CsClF4 (I4/mcm); HSE06; formation enthalpy: -1.41 eV per atom
Nb2CS2 (R-3m); r2SCAN+rVV10; formation enthalpy: -1.05 eV per atom
CaMgSn2 (P4/mmm); PBEsol; formation enthalpy: -0.46 eV per atom
BaMo3S3 (P6_3/m); r²SCAN; formation enthalpy: -1.08 eV per atom
KBaSb (F-43m); r²SCAN; formation enthalpy: -0.98 eV per atom
KBaAg (Cmcm); PBE; formation enthalpy: -0.17 eV per atom
CoB (cobalt monoboride) (Pnma); r²SCAN; formation enthalpy: -0.29 eV per atom
W(PO4)N (Cc); r²SCAN; formation enthalpy: -1.88 eV per atom
Sc2SbCl2 (P-3m1); r2SCAN+rVV10; formation enthalpy: -1.76 eV per atom
N2BrCl (Imma); r2SCAN+D4; formation enthalpy: -0.05 eV per atom
Nb2OCl7 (P-1); r2SCAN+D4; formation enthalpy: -1.74 eV per atom
Na2CuSb (Cmcm); r2SCAN+rVV10; formation enthalpy: -0.35 eV per atom
GeBrF5 (C2/c); r2SCAN+rVV10; formation enthalpy: -1.96 eV per atom
Tl2FeGaS4 (C2); r2SCAN+rVV10; formation enthalpy: -0.59 eV per atom
LiCl (lithium chloride) (F-43m); r²SCAN; formation enthalpy: -2.06 eV per atom; vs lab value: LiCl (cubic, Fm-3m): formation enthalpy = -408.8 kJ/mol (298 K)
PdPtTe3 (R-3m); rev-vdW-DF2; formation enthalpy: -0.36 eV per atom